Formula & Space group & System & Theory & Result & expt. \\
\hline
3C-silicon carbide & - & at p = 9 GPa & DFT (PBEsol) & unit cell dimension a 4.304 Å; density 3.339 g/cm³; average distance from each atom to its closest neighbor 1.864 Å; smallest first-neighbour distance of silicon 1.864 Å; distance from Si to its farthest first-shell neighbor 1.864 Å; dilatation ΔV/V -3.714 % & SiC (3C, F-43m) at ambient pressure: a = 4.36 Å (300 K); SiC (β, cubic, F-43m) at ambient pressure: density 3.21 g/cm³ (theoretical) \\
Ti2AlN & P63/mmc & +2.4% biaxial strain in the (0001) plane & DFT (PBEsol) & unit cell dimension a 3.036 Å; c-axis lattice parameter 13.34 Å; density 4.266 g/cm³; average distance from each atom to its closest neighbor 2.267 Å; smallest first-neighbour distance of aluminum 2.821 Å; distance from Al to its farthest first-shell neighbor 3.036 Å & unstrained Ti2AlN (H phase, P63/mmc): a = 2.991, c = 13.619 Å; unstrained Ti2AlN (P63/mmc): density 4.31 g/cm³ (ceramic) \\
Ba & Im-3m & -1.2% uniaxial strain along [111] & DFT (PBEsol) & unit cell dimension a 4.864 Å; density 3.963 g/cm³; average distance from each atom to its closest neighbor 4.177 Å; smallest first-neighbour distance of barium 4.177 Å; distance from Ba to its farthest first-shell neighbor 4.225 Å; mean transverse normal strain 0.060 % & unstrained Ba (bcc, Im-3m): density 3.6 g/cm³ (293 K); unstrained Ba (cI2, Im-3m): a = 5.025 Å \\
wurtzite zinc oxide & - & at p = 5 GPa & DFT (PBEsol) & unit cell dimension a 3.204 Å; c-axis lattice parameter 5.169 Å; density 5.883 g/cm³; average distance from each atom to its closest neighbor 1.952 Å; smallest first-neighbour distance of oxygen 1.952 Å; distance from O to its farthest first-shell neighbor 1.959 Å & ZnO (wurtzite, P63mc) at ambient pressure: a = 3.249, c = 5.207 Å (300 K); ZnO (zincite, P63mc) at ambient pressure: density 5.68 g/cm³ (specific gravity) \\